crystal  symmetry  case  method  remark  result
monoclinic MoTa₂Zr  P2/m  at 10 gigapascals  PBE  -  D(E) averaged from about 0.2 eV below to about 0.2 eV above EF 1.124 states/eV per atom; average Fermi velocity 3.736 10⁵ m/s
CsTiBr3  P63/mmc  -  revPBE  -  D(E) averaged from about 0.2 eV below to about 0.2 eV above EF 0.793 states/eV per atom; spin polarization ratio near the Fermi energy 80.65 %; largest atomic spin magnetic moment 1.400 μB
orthorhombic CuCoC₂  Amm2  at 4.5 gigapascals  RPBE  doubtful: the run may have ended in a false, metastable or unconverged electronic or spin state  D(E) averaged from about 0.2 eV below to about 0.2 eV above EF 0.569 states/eV per atom; average Fermi velocity 2.932 10⁵ m/s
tetragonal ScLaSb  I4/mmm  -  r2SCAN  -  D(E) averaged from about 0.2 eV below to about 0.2 eV above EF 1.288 states/eV per atom
rutile vanadium(IV) oxide  -  -  r2SCAN  -  D(E) averaged from about 0.2 eV below to about 0.2 eV above EF 0.467 states/eV per atom; spin polarization ratio near the Fermi energy 100 %; largest atomic spin magnetic moment 1.134 μB
InLiO  P4/mmm  +3% biaxial strain in the (110) plane  PBEsol  -  D(E) averaged from about 0.2 eV below to about 0.2 eV above EF 0.165 states/eV per atom; average Fermi velocity 7.180 10⁵ m/s; average in-plane stress (σxx + σyy)/2 (tensile > 0) 4.090 GPa
orthorhombic Co₇Ru  Cmm2  -  LAK  -  D(E) averaged from about 0.2 eV below to about 0.2 eV above EF 0.685 states/eV per atom; spin polarization ratio near the Fermi energy -64.20 %; largest atomic spin magnetic moment 1.915 μB
monoclinic Fe₂BiAlO₆  C2/m  -  PBE  not the ground state  D(E) averaged from about 0.2 eV below to about 0.2 eV above EF 0.300 states/eV per atom; spin polarization ratio near the Fermi energy 13.53 %; largest atomic spin magnetic moment 2.236 μB